| crystal | system | method | remark | Ea for diffusion [eV] |
|---|---|---|---|---|
| single Cl atom inserted into amorphous TaN | in one cell, at the highest saddle of the easiest endless path, with nearby atoms Ta 2.36, Ta 2.38, N 2.44, Ta 2.44, N 2.50, N 2.57, N 2.64, N 2.68, Ta 2.69 Å away, without zero-point energy | r2SCAN | not checked against measurements; the glass itself settled at a site, which makes this unsure; the glass itself settled at a saddle, which makes this unsure; a most stable site has a host atom moved to another place, and a lower one may have been missed; for H in metallic glasses such barriers are mostly above the measured ones; a learned potential made the glass | 4.14 |
| single O atom inserted into amorphous Ti35Si22N43 | mean over cells, without zero-point energy | PBEsol on rescaled r2SCAN geometries | not checked against measurements; a site's energy may be too low, if the glass itself settled; a most stable site has a host atom moved to another place, and a lower one may have been missed; for H in metallic glasses such barriers are mostly above the measured ones; a learned potential made the glass | 2.03 |
| single H atom inserted into amorphous W2N | in one cell, at the highest saddle of the easiest endless path, with nearby atoms W 1.88, W 1.91, W 2.01, W 2.36 Å away, without zero-point energy | r2SCAN | not checked against measurements; the glass itself settled at a site, which makes this unsure; for H in metallic glasses such barriers are mostly above the measured ones; a learned potential made the glass | 0.78 |
| single N atom inserted into amorphous TiSi | in one cell, at the highest saddle of the easiest endless path, with nearby atoms Ti 1.93, Si 1.95, Si 2.01, Ti 2.02, Ti 2.04 Å away, without zero-point energy | PBEsol on rescaled r2SCAN geometries | not checked against measurements; a site's energy may be too low, if the glass itself settled; for H in metallic glasses such barriers are mostly above the measured ones; a learned potential made the glass | 2.03 |
| single N atom inserted into amorphous Ti42Si8N50 | in one cell, at the highest saddle of the easiest endless path, with nearby atoms N 1.39, Ti 2.02, Ti 2.02, Ti 2.13, Ti 2.17 Å away, without zero-point energy | RPBE on rescaled r2SCAN geometries | not checked against measurements; the glass itself settled at a site, which makes this unsure; a most stable site has a host atom moved to another place, and a lower one may have been missed; exchange with the host's own atoms wasn't searched, and may be easier; for H in metallic glasses such barriers are mostly above the measured ones; a learned potential made the glass | 3.23 |
| an extra O atom in amorphous Ta2N | in one cell, at the highest saddle of the easiest endless path, with nearby atoms Ta 1.92, Ta 1.97, Ta 2.03 Å away, without zero-point energy | PBEsol on rescaled r2SCAN geometries | not checked against measurements; a most stable site has a host atom moved to another place, and a lower one may have been missed; for H in metallic glasses such barriers are mostly above the measured ones; a learned potential made the glass | 1.87 |
| an extra N atom in amorphous TaN | in one cell, at the highest saddle of the easiest endless path, with nearby atoms Ta 1.96, Ta 2.29, Ta 2.36 Å away, without zero-point energy | r2SCAN | not checked against measurements; the glass itself settled at a site, which makes this unsure; a most stable site has a host atom moved to another place, and a lower one may have been missed; exchange with the host's own atoms wasn't searched, and may be easier; for H in metallic glasses such barriers are mostly above the measured ones; a learned potential made the glass | 2.62 |
| single O atom inserted into amorphous W4N | in one cell, at the highest saddle of the easiest endless path, with nearby atoms W 2.00, W 2.00, W 2.10, W 2.11 Å away, without zero-point energy | r2SCAN | not checked against measurements; the glass itself settled at a site, which makes this unsure; a most stable site has a host atom moved to another place, and a lower one may have been missed; for H in metallic glasses such barriers are mostly above the measured ones; a learned potential made the glass | 2.21 |
| single F atom inserted into amorphous Ti42Si8N50 | in one cell, at the highest saddle of the easiest endless path, with nearby atoms Si 1.71, Ti 2.23, Ti 2.40, Ti 2.42 Å away, without zero-point energy | r2SCAN | not checked against measurements; a most stable site has a host atom moved to another place, and a lower one may have been missed; for H in metallic glasses such barriers are mostly above the measured ones; a learned potential made the glass | 2.93 |
| single H atom inserted into amorphous Pd78Cu6Si16 | in one cell, at the highest saddle of the easiest endless path, with nearby atoms Pd 1.70, Pd 1.74, Pd 1.75 Å away, without zero-point energy | RPBE on rescaled r2SCAN geometries | the same calculation in r2SCAN missed its lab check on diffusion barriers; a lowest site has an imaginary mode, so a lower one may exist; for H in metallic glasses such barriers are mostly above the measured ones; a learned potential made the glass | 0.21 |
| an extra C atom in amorphous TaN | in one cell, at the highest saddle of the easiest endless path, with nearby atoms N 1.87, Ta 2.04, Ta 2.05, Ta 2.20 Å away, without zero-point energy | PBEsol on rescaled r2SCAN geometries | not checked against measurements; a most stable site has a host atom moved to another place, and a lower one may have been missed; for H in metallic glasses such barriers are mostly above the measured ones; a learned potential made the glass | 3.85 |